Calculated properties

Crystal & Case & Theory & Remark & Result \\
\hline
an O vacancy near the interface of amorphous HfO2 on amorphous InGa3Zn2O8 & 0.7 Å into the amorphous InGa3Zn2O8 from interface 2, total charge +1, reaction: H in the O vacancy → the vacancy + H on a nearby anion & HISS & one path at one site in one model; may include a change elsewhere in the stack; not checked against measurements & forward barrier 1.31 eV \\
OH-terminated amorphous HfO₂ (6.7 OH nm⁻²) & (cyclopentadienyl)tris(dimethylamido)hafnium adsorbed on a full inhibitor layer of pivalic acid (bound by tBuCOOH + OH* → C5H9O2* + H2O; 3.3 per nm²), 1.19 nm² cell & transition-state theory on optB88-vdW//r2SCAN+rVV10 & not checked against measurements; one patch of a glass that a learned potential made; with estimated vibrations & log10 of the rate constant of molecular desorption in s⁻¹ (150 °C) 9.3; log10 of the rate constant of molecular desorption in s⁻¹ (250 °C) 11.2; log10 of the rate constant of molecular desorption in s⁻¹ (350 °C) 12.4 \\